AM05 run on NbMoRuCo (F4̄3m), +1.2% [111] uniaxial strain finished: magnetization M = 0.15 μB per atom
PBEsol run on UAg₂Ge₂ (I4/mmm) finished: magnetization M = 0.54 μB per atom
r²SCAN run on HfMnRhFe (P4/nmm) finished: magnetization M = 1.14 μB per atom
PBEsol run on La3Co2N6 (I4/mmm) finished: magnetization M = 0.17 μB per atom